First-principles data

At the MACE-MPA-0 (machine-learned potential) level, $\mathrm{S_{O}}$ in beta-lead dioxide (space group P4$_2$/mnm) (1/16 substitution) shows a ΔE$_{sub}$ of 2.0 eV.
At the LDA level, $\mathrm{C_{N}}$ (site 2 of 6) in trigonal In$_2$AlN$_3$ (space group P3m1) (1/18 substitution) (remark: doubtful: it includes the strain energy of another functional's geometry) shows a ΔE$_{sub}$ of 3.7 eV.
At the HSE06 level, In substituting for Al in Sr2PdZnAl6 (space group R-3) (1 in 24) (remark: doubtful: it includes the strain energy of another functional's geometry) shows a ΔE$_{sub}$ of 0.3 eV.
According to PET-MAD-S 1.6 (machine-learned potential), $\mathrm{Nb_{Ti}}$ in anti-CdI2-type dititanium oxide (1/18 substitution) has a ΔE$_{sub}$ of 1.1 eV.
According to PBEsol, $\mathrm{Cu_{Zn}}$ (site 1 of 2) in orthorhombic ordered Mg$_{0.4}$Cd$_{0.2}$Zn$_{0.4}$O (space group Imm2) (1/10 substitution) has a ΔE$_{sub}$ of 2.6 eV.
According to r²SCAN, $\mathrm{Ti_{V}}$ (next to 8 V) in cubic V$_7$Co (space group Im$\bar{3}$m) (1/28 substitution) has a ΔE$_{sub}$ of 0.6 eV.
At the mBEEF level, $\mathrm{Rh_{Ta}}$ in trigonal tantalum diboride (TaB$_2$) (space group P$\bar{3}$m1) (1/18 substitution) (remark: doubtful: it includes the strain energy of another functional's geometry) shows a ΔE$_{sub}$ of 1.3 eV.
At the WC level, Br substituting for Cl (site 2 of 2) in Na2CaPbCl6 (space group R3) (1 in 18) (remark: doubtful: it includes the strain energy of another functional's geometry) shows a ΔE$_{sub}$ of 0.3 eV.
According to HSE06, $\mathrm{Bi_{In}}$ in trigonal InSiTe$_3$ (space group P$\bar{3}$1m) (1/6 substitution) (remark: doubtful: it includes the strain energy of another functional's geometry) has a ΔE$_{sub}$ of 0.3 eV.
According to LDA, $\mathrm{Ca_{Sc}}$ in orthorhombic ordered Sc$_{0.5}$In$_{0.25}$Al$_{0.25}$N (space group Cmmm) (1/8 substitution) (remark: doubtful: it includes the strain energy of another functional's geometry) has a ΔE$_{sub}$ of 3.4 eV.
At the HSE06 level, $\mathrm{Pd_{Pt}}$ in tetragonal BaPtSi$_3$ (space group I4mm) (1/5 substitution) (remark: doubtful: it includes the strain energy of another functional's geometry) shows a ΔE$_{sub}$ of 0.7 eV.
At the r²SCAN level, $\mathrm{Cd_{Al}}$ in orthorhombic Hf$_3$AlN (space group Cmcm) (1/6 substitution) shows a ΔE$_{sub}$ of 1.1 eV.
According to r²SCAN, Ru substituting for Ir in TiFe2Ir (space group F-43m) (1 in 8) (remark: doubtful) has a ΔE$_{sub}$ of 0.7 eV.
At the PBEsol level, $\mathrm{Co_{Fe}}$ in cubic ScFe$_4$Ga (space group F$\bar{4}$3m) (1/16 substitution) shows a ΔE$_{sub}$ of -0.2 eV.
At the HSE06 level, Ga substituting for Mg (site 1 of 4) in Mg9In2Al (space group P4/mmm) (1 in 36) shows a ΔE$_{sub}$ of -0.1 eV.
At the PBEsol level, $\mathrm{As_{Ge}}$ in monoclinic LaPtGeSi (space group P2$_1$/m) (1/8 substitution) shows a ΔE$_{sub}$ of -0.4 eV.
According to r²SCAN, $\mathrm{Se_{P}}$ (next to 1 B) in monoclinic GaBPSb (space group Cm) (1/6 substitution) has a ΔE$_{sub}$ of 1.1 eV.
According to vdW-DF3-opt2, $\mathrm{Zn_{Al}}$ (site 1 of 2) in trigonal Sc$_9$Al$_3$O$_2$ (space group P$\bar{3}$m1) (1/6 substitution) (remark: doubtful: it includes the strain energy of another functional's geometry) has a ΔE$_{sub}$ of 0.4 eV.
At the r²SCAN level, $\mathrm{N_{O}}$ in monoclinic AgCu$_2$O$_4$ (space group C2/c) (1/16 substitution) shows a ΔE$_{sub}$ of 3.1 eV.
According to PBEsol, Pb substituting for Si in Pt2Si (space group I4/mmm) (1 in 8) has a ΔE$_{sub}$ of 3.3 eV.
At the HSE06 level, $\mathrm{Te_{Ni}}$ in rhombohedral nickel oxide (NiO) (space group R$\bar{3}$m) (1/14 substitution) (remark: doubtful: it includes the strain energy of another functional's geometry) shows a ΔE$_{sub}$ of 8.2 eV.
According to PET-OMAD-S (machine-learned potential), $\mathrm{B_{Se}}$ (site 1 of 2) in rhombohedral Sc$_8$As$_3$PSe$_4$ (space group R$\bar{3}$m) (1/8 substitution) has a ΔE$_{sub}$ of 3.7 eV.
At the r²SCAN level, Pb substituting for Sn in stannite Cu2MnSnSe4 (space group I-42m) (1 in 4) shows a ΔE$_{sub}$ of 0.4 eV.
According to HSE06, $\mathrm{Nb_{Si}}$ in ThSi2-type yttrium disilicide (space group I4$_1$/amd) (1/20 substitution) has a ΔE$_{sub}$ of 0.6 eV.